compound	case	functional	remark	thermodynamic threshold (T = 0 K) [eV]
the gas-phase ion-pair formation e⁻ + B(OH)2 → B(OH)⁺ + OH⁻ + e⁻	-	PBE0-D3(BJ)//ωB97X-D3(BJ)	not checked against measurements	12.29
the gas-phase dissociative electron attachment e⁻ + YCl2(SMe) → YCl(SMe) + Cl⁻	-	PBE0-D3(BJ)//ωB97X-D3(BJ)	not checked against measurements	1.78
gas-phase dissociative electron attachment e⁻ + Nb(NtBu)Cl2 → Nb(NtBu)Cl + Cl⁻	-	B2GP-PLYP-D3(BJ)//ωB97X-D3(BJ)	not checked against measurements	1.52
gas-phase reaction e + TaS → Ta⁺ + S + 2e	-	B2GP-PLYP-D3(BJ)//ωB97X-D3(BJ)	not checked against measurements; a ground state's spin is unsure; an atom's spin-orbit lowering may be too small	13.18
dissociative electron capture by gaseous WO2I to give WOI + O⁻	-	CCSD(T)//ωB97X-D3(BJ)	not checked against measurements; some of this molecule's thresholds have a large triples correction	5.72
the gas-phase dissociative electron attachment e⁻ + Ru(cod)(CO)3 → Ru(CO)3⁻ + cod	cod: 1,5-cyclooctadiene	B2GP-PLYP-D3(BJ)//ωB97X-D3(BJ)	not checked against measurements	0.75
gas-phase dissociative electron attachment e⁻ + MoCl4(NEtMe) → MoCl3(NEtMe) + Cl⁻	-	PBE0-D3(BJ)//ωB97X-D3(BJ)	not checked against measurements	-1.18
gas-phase dissociative electron attachment e⁻ + TiCl(OMe)3 → Ti(OMe)3 + Cl⁻	-	ωB97M-V//ωB97X-D3(BJ)	not checked against measurements	0.57